Task: estimate the HSE06+D3(BJ) result for a neutral S vacancy (next to 3 Hf) in HfPt2S2Se4 in P3m1 (36-atom cell, from the pure elements) (remark: doubtful: it includes the strain energy of another functional's geometry).
Answer: formation energy E_f 5.1 eV